La₂GeSiTe [#160]
functional: r2SCAN+rVV10
volumetric mass density: 6.21 g/cc
decomposition energy ΔEd (compound minus competing phases): 12 meV per atom
cohesive energy: 5.20 eV atom⁻¹
D(EF): 0.42 per eV per atom

In₂Te₂BrCl [#6]
functional: optB86b-vdW
volumetric mass density: 4.87 g/cc
decomposition energy ΔEd (compound minus competing phases): 27 meV per atom

Na₂ZnI₄ [#121]
functional: r2SCAN+rVV10
volumetric mass density: 3.47 g/cc
cohesive energy: 2.44 eV atom⁻¹

α-PdCl2 [Pnnm]
functional: r2SCAN+rVV10
volumetric mass density: 4.38 g/cc
decomposition energy ΔEd (compound minus competing phases): 36 meV per atom
cohesive energy: 3.03 eV atom⁻¹
lab value: density = 4 g/cm³ (rhombic); PdCl2 (phase not stated): cohesive energy = 2.83 eV per atom (heats of formation)

SnW₃O₉ [#191]
functional: r2SCAN
volumetric mass density: 7.52 g/cc
decomposition energy ΔEd (compound minus competing phases): 49 meV per atom
cohesive energy: 6.16 eV atom⁻¹
D(EF): 0.18 per eV per atom

CsLiCrO₄ [#216]
functional: r2SCAN
volumetric mass density: 3.18 g/cc
decomposition energy ΔEd (compound minus competing phases): -16 meV per atom
cohesive energy: 4.62 eV atom⁻¹

Zr₃InN [#63]
functional: PBEsol
volumetric mass density: 7.40 g/cc
D(EF): 0.56 per eV per atom

Zr2Zn [I4/mmm]
functional: PBEsol
volumetric mass density: 6.97 g/cc
D(EF): 1.17 per eV per atom

Hf₂PbC [#194]
functional: r2SCAN
volumetric mass density: 13.32 g/cc
decomposition energy ΔEd (compound minus competing phases): -40 meV per atom
cohesive energy: 6.51 eV atom⁻¹
D(EF): 0.36 per eV per atom

CsNaTe [Pnma]
functional: r2SCAN+rVV10
volumetric mass density: 4.15 g/cc
decomposition energy ΔEd (compound minus competing phases): 15 meV per atom
cohesive energy: 2.70 eV atom⁻¹

Li3ZnSi [R3m]
functional: r2SCAN
volumetric mass density: 2.72 g/cc
cohesive energy: 2.43 eV atom⁻¹
D(EF): 0.177 per eV per atom

RaAg2Tl [Pmma]
functional: r2SCAN
volumetric mass density: 9.20 g/cc
decomposition energy ΔEd (compound minus competing phases): 31 meV per atom
cohesive energy: 2.54 eV atom⁻¹
D(EF): 0.50 per eV per atom

Rb₂SnBi₂ [#72]
functional: r2SCAN+rVV10
volumetric mass density: 5.25 g/cc
decomposition energy ΔEd (compound minus competing phases): 24 meV per atom
cohesive energy: 2.42 eV atom⁻¹

MoZnB [#63]
functional: r2SCAN
volumetric mass density: 8.19 g/cc
cohesive energy: 4.68 eV atom⁻¹
D(EF): 0.365 per eV per atom

LiThB [#189]
functional: PBE
volumetric mass density: 7.99 g/cc
decomposition energy ΔEd (compound minus competing phases): 322 meV per atom
cohesive energy: 4.65 eV atom⁻¹
D(EF): 0.42 per eV per atom

MgSnGeO5 [C2/c]
functional: r2SCAN
volumetric mass density: 4.76 g/cc
decomposition energy ΔEd (compound minus competing phases): 63 meV per atom
cohesive energy: 4.99 eV atom⁻¹